Computed values

GGA-PBEsol predicts that tetragonal Au1 C1 Sc2 Ti1 (P4/mmm) (under an applied pressure of 4 GPa) has a near-Fermi-level density of states (DOS, window half-width ≈ 0.2 eV) of 0.843 states/eV per atom.

HSE06 predicts that hexagonal Au1 Nd2 Si2 Zn1 (P-6m2) has a near-Fermi-level density of states (DOS, window half-width ≈ 0.2 eV) of 1.055 states/eV per atom, a spin polarization ratio near the Fermi energy of 92.11 % and a largest local spin magnetic moment μ_spin of 3.560 μB.

HSE06 gives V2Sn (I4/mmm) (+1% biaxial strain in the (100) plane) a near-Fermi-level density of states (DOS, window half-width ≈ 0.2 eV) of 0.432 states/eV per atom, a mean Fermi speed of 4.567 10⁵ m/s, a strain energy per atom of 2.156 meV/atom and a mean in-plane normal stress in the tension-positive convention of 2.315 GPa.

GGA-PBEsol gives orthorhombic Au1 La1 Si1 Zn2 (Imm2) (in the unit cell of LaAuZn2Ge) a near-Fermi-level density of states (DOS, window half-width ≈ 0.2 eV) of 0.359 states/eV per atom, an orientationally averaged unscreened plasma frequency of 4.740 eV and a product of resistivity and electron mean free path, averaged over directions of 15.62 10⁻¹⁶ Ω m².

OFR2 predicts that hexagonal As1 Ga1 Hf4 N2 (P-6m2) (in the unit cell of Hf4AuGaN2) has a near-Fermi-level density of states (DOS, window half-width ≈ 0.2 eV) of 0.364 states/eV per atom.

HSE12 predicts that tetragonal Ca1 Sr2 Zn3 (P4/mmm) has a near-Fermi-level density of states (DOS, window half-width ≈ 0.2 eV) of 0.566 states/eV per atom.

MS2 predicts that A15 Nb3Os (Pm-3n) has a near-Fermi-level density of states (DOS, window half-width ≈ 0.2 eV) of 0.629 states/eV per atom.

SG4 gives cubic Ga1 Si1 Ti6 (Pm-3) a near-Fermi-level density of states (DOS, window half-width ≈ 0.2 eV) of 1.369 states/eV per atom.

GGA-PBEsol gives rhombohedral C1 Si3 Sn6 (R3m) a near-Fermi-level density of states (DOS, window half-width ≈ 0.2 eV) of 0.322 states/eV per atom.

LDA gives Ga3AlN2P2 (P3m1) (-0.75% uniaxial strain along [11-20]) a near-Fermi-level density of states (DOS, window half-width ≈ 0.2 eV) of 0.092 states/eV per atom.

WC predicts that hexagonal hafnium diboride (uniaxially strained by -3% along [11-20]) has a near-Fermi-level density of states (DOS, window half-width ≈ 0.2 eV) of 0.092 states/eV per atom.

GGA-PBEsol predicts that orthorhombic Al2 Ir1 Pt1 (Cmmm) has a near-Fermi-level density of states (DOS, window half-width ≈ 0.2 eV) of 0.233 states/eV per atom, a mean Fermi speed of 9.157 10⁵ m/s, a G_H of 98.05 GPa, an isotropic Young's modulus in the Voigt–Reuss–Hill (VRH) scheme of 256.9 GPa, an orientationally averaged unscreened plasma frequency of 6.616 eV and a product of resistivity and electron mean free path, averaged over directions of 12.04 10⁻¹⁶ Ω m².

HSE06 predicts that hexagonal TiAs (titanium arsenide) (P6_3/mmc) (uniaxially strained by +3% along [11-20]) has a near-Fermi-level density of states (DOS, window half-width ≈ 0.2 eV) of 0.319 states/eV per atom, a strain energy per atom of 6.144 meV/atom and a uniaxial tensile stress (negative in compression) of 4.283 GPa.

HSE06 predicts that orthorhombic ScGe (scandium monogermanide) (Cmcm) has a near-Fermi-level density of states (DOS, window half-width ≈ 0.2 eV) of 0.386 states/eV per atom and a mean Fermi speed of 5.914 10⁵ m/s.

r²SCAN gives tetragonal Rh1 Si2 V5 (P-4m2) a near-Fermi-level density of states (DOS, window half-width ≈ 0.2 eV) of 0.660 states/eV per atom.

r2SCAN+rVV10 gives orthorhombic Co3 La1 Pd2 (Cmmm) a near-Fermi-level density of states (DOS, window half-width ≈ 0.2 eV) of 0.846 states/eV per atom, a spin polarization ratio near the Fermi energy of -67.53 % and a largest local spin magnetic moment μ_spin of 1.881 μB.